According to r2SCAN ΔSCF on r2SCAN+rVV10 geometries, an F atom (bonded to Si of the surface; F-surface Si 1.65 Å) of reacted SF6 (split into F4S (with no bond to the surface) and 2 × F (on Si)) on (100) surface of Si0.5Ge0.5 with each dimer capped by OH at silicon and H at germanium, the groups alternating sides along the row (adsorbate coverage of 0.82 per nm²) (remark: not checked against measurements; one random arrangement of the alloy; other products may be lower) has a core-level F 1s binding-energy shift (relative to F bonded to S in gaseous SF6) of -4.69 eV, an initial-state part of the F 1s shift (relative to F bonded to S in gaseous SF6) of -1.76 eV and a final-state (screening) part of the F 1s shift (relative to F bonded to S in gaseous SF6) of -2.93 eV.
At the PBEsol ΔSCF on r2SCAN+rVV10 geometries level, an F atom (in F3Si; bonded to Si, and to Ta of the surface; one of 2 alike) of reacted SiF4 (split into F3Si (on Ta) and F (on Ta)) on uncovered (110) face of tantalum (adsorbate coverage of 0.81 per nm²) (remark: not checked against measurements; other products may be lower) shows a core-level F 1s binding-energy shift (relative to F bonded to Si in gaseous SiF4, after adding the adsorbate-free surface's work function) of -3.78 eV.
According to PBEsol ΔSCF on r2SCAN+rVV10 geometries, an F atom (bonded to C, and to Ti of the surface) of intact adsorbed octafluorocyclobutane on pristine (101) facet of anatase TiO2 (adsorbate coverage of 0.86 per nm²) (remark: not checked against measurements) has a core-level F 1s binding-energy shift (relative to F bonded to C in gaseous C4F8) of -0.80 eV.
At the HSE06 ΔSCF on r2SCAN+rVV10 geometries level, an F atom (bonded to Mo; F-Mo 1.82 Å; one of 2 alike) of intact adsorbed MoF6 on bare GaN(10-10) surface (adsorbate coverage of 1.01 per nm²) (remark: not checked against measurements; less sure, as electrons probably drifted into a level that the hole pulls down) shows a core-level F 1s binding-energy shift (relative to F bonded to Mo in gaseous MoF6) of -3.17 eV.